Simulation summary

Compound  Method  Result
bilayer with HfSSe on top of arsenene  r²SCAN+rVV10 with HSE06 band edges  conduction band discontinuity ΔEc (positive if higher in HfSSe) -1.158 eV
bilayer with ZrNBr on top of MoSe2  r²SCAN+rVV10 with HSE06 band edges  conduction band discontinuity ΔEc (positive if higher in ZrNBr) -0.611 eV
bilayer with Sb2Te3 on top of InSe  r²SCAN+rVV10 with HSE06 band edges  conduction band discontinuity ΔEc (positive if higher in Sb2Te3) -0.462 eV
bilayer with InSe on top of SnS  r²SCAN+rVV10 with HSE06 band edges  conduction band discontinuity ΔEc (positive if higher in InSe) -1.064 eV
bilayer with HfSSe on top of PtTeSe  r²SCAN+rVV10 with HSE06 band edges  conduction band discontinuity ΔEc (positive if higher in HfSSe) -0.265 eV
bilayer with GaSe on top of Mo0.25W0.75S2  r²SCAN+rVV10 with HSE06 band edges  conduction band discontinuity ΔEc (positive if higher in GaSe) 0.565 eV
WSeS on PtTeS  r²SCAN+rVV10 with HSE06 band edges  conduction band discontinuity ΔEc (positive if higher in WSeS) 1.192 eV
bilayer with MoTeSe on top of Mo0.25W0.75Se2  r²SCAN+rVV10 with HSE06 band edges  conduction band discontinuity ΔEc (positive if higher in MoTeSe) -0.537 eV